electron-impact fragmentation of CFBr2I gas into the cation CBr2I⁺ and the atomic anion F⁻
functional: PBE0-D3(BJ)//ωB97X-D3(BJ)
remark: not checked against measurements
thermochemical threshold E_th(0 K): 8.69 eV

gas-phase dissociative ionization e⁻ + ZrMeCl2 → ZrMeCl⁺ + Cl + 2 e⁻
functional: r²SCAN-D4//ωB97X-D3(BJ)
remark: not checked against measurements
thermochemical threshold E_th(0 K): 12.03 eV

gas-phase ion-pair formation e⁻ + BH(OtBu) → BH⁻ + OtBu⁺ (rearranged) + e⁻
functional: PBE0-D3(BJ)//ωB97X-D3(BJ)
remark: not checked against measurements
thermochemical threshold E_th(0 K): 10.88 eV

gas-phase dipolar dissociation e⁻ + Ga(GeH3)Cl2 → GaCl2⁻ + GeH3⁺ + e⁻
functional: r²SCAN-D4//ωB97X-D3(BJ)
remark: not checked against measurements
thermochemical threshold E_th(0 K): 7.92 eV

gas-phase negative ion formation via e⁻ + IrO3 → IrO2⁻ + O
functional: r²SCAN-D4//ωB97X-D3(BJ)
remark: not checked against measurements
thermochemical threshold E_th(0 K): 1.55 eV

gas-phase NO⁺ formation via e⁻ + CF3NO → CF3 + NO⁺ + 2e⁻, parent molecule: trifluoronitrosomethane
functional: PBE0-D3(BJ)//ωB97X-D3(BJ)
thermochemical threshold E_th(0 K): 11.14 eV

gas-phase dissociative electron attachment e⁻ + Ni(allyl) → Ni⁻ + allyl
functional: PBE0-D3(BJ)//ωB97X-D3(BJ)
remark: not checked against measurements
thermochemical threshold E_th(0 K): 0.84 eV

gas-phase dissociative electron attachment e⁻ + AsHMe → AsH⁻ + CH3
functional: PBE0-D3(BJ)//ωB97X-D3(BJ)
remark: not checked against measurements
thermochemical threshold E_th(0 K): 1.48 eV

gas-phase dissociative electron attachment e⁻ + MoCpCl(CO)3 → MoCpCl(CO)2⁻ + CO
functional: B2GP-PLYP-D3(BJ)//ωB97X-D3(BJ)
remark: not checked against measurements
thermochemical threshold E_th(0 K): -0.89 eV

process SbO2(OH)(g) + e⁻ → SbO(OH)(g) + O⁺(g) + 2e⁻
functional: PBE0-D3(BJ)//ωB97X-D3(BJ)
remark: not checked against measurements
thermochemical threshold E_th(0 K): 15.95 eV

the gas-phase dissociative electron attachment e⁻ + GeH2(PH3) → GeH(PH3) + H⁻
functional: B2GP-PLYP-D3(BJ)//ωB97X-D3(BJ)
remark: not checked against measurements
thermochemical threshold E_th(0 K): 2.34 eV

the gas-phase dissociative ionization e⁻ + CH2CHO → CHCHO + H⁺ + 2 e⁻, parent molecule: vinoxy radical
functional: ωB97M-V//ωB97X-D3(BJ)
remark: not checked against measurements; a species has a lower, rearranged form
thermochemical threshold E_th(0 K): 18.15 eV

electron-impact production of I⁺ from gaseous VI with neutral V and 2 free electrons in the final state
functional: r²SCAN-D4//ωB97X-D3(BJ)
remark: not checked against measurements; includes a large, rough spin-orbit shift; a ground state's spin is unsure
thermochemical threshold E_th(0 K): 13.99 eV

dissociative electron attachment to gas-phase SbOBr2 yielding Br⁻ and SbOBr
functional: r²SCAN-D4//ωB97X-D3(BJ)
remark: not checked against measurements
thermochemical threshold E_th(0 K): -1.94 eV

process AsH2(SH)(g) + e⁻ → AsH(SH)(g) + H⁺(g) + 2e⁻
functional: PBE0-D3(BJ)//ωB97X-D3(BJ)
remark: not checked against measurements
thermochemical threshold E_th(0 K): 16.41 eV

gas-phase dissociative electron attachment e⁻ + SiMe2Br → SiMe2⁻ + Br
functional: ωB97M-V//ωB97X-D3(BJ)
remark: not checked against measurements
thermochemical threshold E_th(0 K): 2.60 eV

dissociative (e,2e) reaction of gas-phase TeF yielding Te⁺ and atomic F
functional: PBE0-D3(BJ)//ωB97X-D3(BJ)
remark: not checked against measurements
thermochemical threshold E_th(0 K): 12.42 eV

gas-phase ion-pair formation e⁻ + SnH2(NHMe2) → SnH2⁻ + HNMe2⁺ + e⁻
functional: B2GP-PLYP-D3(BJ)//ωB97X-D3(BJ)
remark: not checked against measurements
thermochemical threshold E_th(0 K): 8.15 eV

electron-impact fragmentation of CuCl2 gas into the cation CuCl⁺ and the atomic anion Cl⁻
functional: ωB97M-V//ωB97X-D3(BJ)
remark: not checked against measurements
thermochemical threshold E_th(0 K): 8.99 eV

the gas-phase dissociative ionization e⁻ + MoO2Et → Mo(O)Et + O⁺ + 2 e⁻
functional: r²SCAN-D4//ωB97X-D3(BJ)
remark: not checked against measurements
thermochemical threshold E_th(0 K): 20.67 eV

the gas-phase dissociative ionization e⁻ + VMe2 → VMe + CH3⁺ + 2 e⁻
functional: r²SCAN-D4//ωB97X-D3(BJ)
remark: not checked against measurements
thermochemical threshold E_th(0 K): 12.44 eV

the gas-phase ion-pair formation e⁻ + Te(vinyl) → Te⁻ + C2H3⁺ + e⁻
functional: PBE0-D3(BJ)//ωB97X-D3(BJ)
remark: not checked against measurements
thermochemical threshold E_th(0 K): 9.48 eV

the gas-phase dissociative electron attachment e⁻ + AlMe(OtBu) → Al(OtBu) + CH3⁻
functional: CCSD(T)//ωB97X-D3(BJ)
remark: not checked against measurements
thermochemical threshold E_th(0 K): 1.27 eV

the gas-phase dissociative electron attachment e⁻ + CHF2I → CHF2⁻ + I
functional: r²SCAN-D4//ωB97X-D3(BJ)
remark: not checked against measurements
thermochemical threshold E_th(0 K): 1.68 eV

the gas-phase dissociative ionization e⁻ + Ru(allyl)Br(CO)3 → Ru(allyl)(CO)3⁺ + Br + 2 e⁻
functional: B2GP-PLYP-D3(BJ)//ωB97X-D3(BJ)
remark: not checked against measurements
thermochemical threshold E_th(0 K): 9.88 eV

reaction TiClBr2(g) + e⁻ → TiBr2⁺(g) + Cl(g) + 2e⁻
functional: r²SCAN-D4//ωB97X-D3(BJ)
remark: not checked against measurements
thermochemical threshold E_th(0 K): 12.46 eV

gas-phase dissociative ionization e⁻ + TeMe(NHMe) → TeMe + NHMe⁺ (rearranged) + 2 e⁻
functional: CCSD(T)//ωB97X-D3(BJ)
remark: not checked against measurements
thermochemical threshold E_th(0 K): 7.92 eV

dissociative electron attachment to gas-phase SiF2I2 yielding I⁻ and SiF2I
functional: CCSD(T)//ωB97X-D3(BJ)
remark: not checked against measurements
thermochemical threshold E_th(0 K): 0.20 eV

the gas-phase ion-pair formation e⁻ + Mo(EtCp)2H2 → Mo(EtCp)H2⁺ (rearranged) + EtCp⁻ + e⁻
functional: ωB97M-V//ωB97X-D3(BJ)
remark: not checked against measurements
thermochemical threshold E_th(0 K): 9.62 eV

dissociative ionization of gaseous Pd(OAc) by electron impact yielding Pd⁺ + OAc + 2 e⁻
functional: PBE0-D3(BJ)//ωB97X-D3(BJ)
remark: not checked against measurements
thermochemical threshold E_th(0 K): 11.08 eV

gas-phase dissociative electron attachment e⁻ + RhMeF2 → RhF2⁻ + CH3
functional: r²SCAN-D4//ωB97X-D3(BJ)
remark: not checked against measurements
thermochemical threshold E_th(0 K): -0.47 eV

gas-phase ion-pair formation e⁻ + PdMe → Pd⁺ + CH3⁻ + e⁻
functional: ωB97M-V//ωB97X-D3(BJ)
remark: not checked against measurements
thermochemical threshold E_th(0 K): 9.89 eV